Calculated properties

* LaGeN2F [Cmcm], uniaxial [100] strain of -2.4%: evGW0@r2SCAN computed min. direct gap 3.007 eV